tetragonal Nb2FeB2 [P4/mbm, tetragonal] by PBEsol+SOC => DOS near EF (about ±0.4 eV) 0.529 states/eV per atom, largest on-site spin moment 1.611 μB, magnitude of the largest atomic orbital magnetic moment 0.043 μB
orthorhombic Zr2Sn [Pnma, orthorhombic], (100) slab, 8.9 Å slab by r²SCAN => vacuum work function 3.63 eV
VCoAs, slab model of the (110) surface, roughly 8 angstroms thick, using the ordered phase's crystallographic axes, outermost cobalt atoms replaced by ruthenium by PBEsol+DMFT => largest persistent d-electron local moment in the paramagnet 0.501 μB, maximum short-time (τ = 0) d-shell moment 1.907 μB, mass enhancement m*/m 1.374
SrCaMgP2, (110) film, about 8 Å thick (on the ordered crystal's own axes) by HSE06 => CBM depth below vacuum 1.91 eV
monoclinic In3Ga3AlSb7 [Cm, monoclinic], neutral indium on the gallium site (InGa) (site 2 of 3), 42-site supercell, all Δμ = 0 relative to the elemental phases by HSE06 (remark: doubtful: it includes the strain energy of another functional's geometry) => defect formation enthalpy ΔHf -0.01 eV
Au8Ag3 [C2/m] by r2SCAN+SOC => DOS near EF (about ±0.4 eV) 0.273 states/eV per atom
hexagonal Ba4IrCuZn2 [P-6m2, hexagonal], (11-20) slab, 8.9 Å slab by r²SCAN => DOS near EF (about ±0.2 eV) 0.781 states/eV per atom
HfPtSe2Te2 [P-3m1], neutral Se-on-Te antisite, 24-atom cell by HSE12 => DOS near EF (about ±0.4 eV) 0.077 states/eV per atom